First-principles data

transition-state theory on optB88-vdW//r2SCAN+rVV10 run on surface-hydroxylated (-111)-oriented monoclinic HfO₂ carrying 2.3 terminally bound and 2.3 bridged OH per nm², reaction Ru(tmm)(CO)3 → RuC7H6O3* (in which the surface's O-H bond parts; Ru(tmm)(CO)3 = tricarbonyl(trimethylenemethane)ruthenium), 1.31 nm² cell, gas at 10 Pa (remark: r2SCAN+rVV10 missed its lab check on sticking probabilities) finished: Arrhenius activation energy of the reaction from the adsorbed state (250 °C) = 0.65 eV, log10 of the rate constant of the reaction from the adsorbed state in s⁻¹ (250 °C) = 5.4, log10 of the reverse rate constant in s⁻¹ (250 °C) = 7.8, log10 of the forward rate per site in s⁻¹, ignoring the reverse reaction (250 °C) = -0.6